| crystal | symmetry | system | functional | electron affinity [eV] |
|---|---|---|---|---|
| rhombohedral Zr7Ba2O16 | No. 148 | (0001) facet, terminated by 3 O, with 3 Zr beneath, from the bulk band edges | r²SCAN | 2.37 |
| wurtz-stannite AgCd2GaSe4 | Pmn21 | (010) surface, ending in Cd2Se2 over GaSe, from the bulk band edges | HSE | 4.78 |
| orthorhombic Ti2SrO5 | No. 63 | (010) facet, terminated by 2 O, with Sr beneath, from the bulk band edges | HSE | 2.87 |
| nitratine (NaNO3) | - | (0001) facet, terminated by a half layer of Na, with NO3 beneath, from the bulk band edges | r²SCAN | 2.50 |
| monoclinic IrLa2LiO6 | No. 14 | (001) facet, terminated by 2 O, with LiIr beneath, from the bulk band edges | HSE | 5.26 |
| Ag2HgSiSe4 | I-42m | (103) surface, ending in Ag over Se, from the bulk band edges | HSE | 4.97 |
| orthorhombic ZnMgSe2 | No. 31 | (122) facet, ZnMgSe2-terminated, with ZnMgSe2 beneath, from the bulk band edges | r2SCAN+rVV10 | 3.66 |
| PdH2S4O14 | P21/c | (100) surface, ending in H over O, from the bulk band edges | HSE | 5.05 |